transition-state theory on PBEsol with r2SCAN+rVV10's prefactor gives a single Cu adatom at a close-packed step, with Al in every second site of its edge, of Cu(100) (remark: the same calculation in r2SCAN+rVV10 missed its lab check on barriers; the added element's arrangement is assumed) a Γ<sub>hop</sub> per path on the terrace at 25 °C of 68 s⁻¹, a Γ<sub>hop</sub> per path on the terrace at 100 °C of 9700 s⁻¹, a Γ<sub>hop</sub> per path on the terrace at 250 °C of 2.8e+06 s⁻¹ and a Γ<sub>hop</sub> per path on the terrace at 400 °C of 6.4e+07 s⁻¹.